Computed values

Compound, Case, Theory, Remark, Rh-O separation at the saddle point for the dissociating bond [Å], "Absolute value of the transition-state imaginary frequency, frozen slab [cm-1]", Transition-state net Bader charge of the adsorbate [e], ZPE(TS) − ZPE(reactant state) [eV]
acac dissociation from adsorbed Rh(acac)(CO)2 into Rh(CO)2* + acac* on Zn-precovered Rh(111) (15.9 Zn/nm²), "1.57 nm² cell, acac: acetylacetonate", rev-vdW-DF2, the saddle is mainly another motion than the bond's breaking, 2.24, 57, -0.84, -0.09